Computed values

RPBE on rescaled r2SCAN geometries run on RuSi (Pm3̄m), carbon trapped by the silicon vacancy, C with 1 Si and 4 Ru neighbors, incl. vacancy formation, μ_C from diamond, μ_Si from pure Si (remark: not checked against measurements) finished: solution energy E_sol excluding zero-point energy = 2.84 eV